Simulation summary

We ran TASK on a regular Si-Si bond near the SiO2/Si(001) interface (model 2) (at a depth of 1.9 Å in the Si from interface 1) (remark: one site in one model; shallow levels aren't counted) and found that its stable charge across the gap of Si is 0.00 e.
When an O vacancy with added 2 H near the interface of Si4O5N2 on Si(001) (0.3 Å into the a-Si4O5N2 from interface 1) is calculated with DFT-HSE06 (remark: one site in one model; shallow levels aren't counted), the stable charge across the gap of Si is 0.00 e.
When the Si3≡Si• center with its central Si replaced by N near the interface between HfO2 and Si(001) (top interface HfO2/Si(001), no. 1, 0.6 Å on the Si side) is calculated with HISS (remark: one site in one model; shallow levels aren't counted), the stable charge across the gap of Si is 0.00 e.